DFT results

- monoclinic ZrO2, Sc_Zr–H_i center, charge -1, spin 1/2, about C1 symmetry, nucleus: Zr with 7 O at 2.09 to 2.26 Å, 3.35 Å from the atom with the most spin: DD-PBE0 on HSE06 geometries (remark: hardly checked against measurements for such a metal; this charge is never the stable one; the orbital term is left out, and may be large; the isotropic part lacks core polarization) axial ⁹¹Zr hyperfine coupling b (A∥ = a + 2b) -5.48 MHz
- HfZrO4 (space group #7), F_O–Y_Zr center, polar orthorhombic phase, Hf and Zr in alternate (001) planes, charge +1, spin 1/2, on the O site with 1 Hf and 2 Zr at a mean 2.11 Å, about C1 symmetry, nucleus: Zr with 7 O at 1.99 to 2.27 Å, 3.11 Å from the atom with the most spin: PBEsol on HSE06 geometries (remark: a lower, rearranged state exists; the isotropic part lacks core polarization) axial ⁹¹Zr hyperfine coupling b (A∥ = a + 2b) -0.49 MHz